At the LC-ωPBE-D3(BJ)/SMD//B3LYP-D4 level, the aqueous cleavage of the Si-O bond of Si(CH3)3-OCH2CH3 by water (3 further explicit waters, in pure water, direct path with no adduct) (remark: this method missed its lab check; the change with temperature is unreliable) shows a log10 of the Eyring rate per bond in s⁻¹ (80 °C, in pure water) of -10.0 and a log10 of the Eyring rate per bond in s⁻¹ (160 °C, in pure water) of -7.4.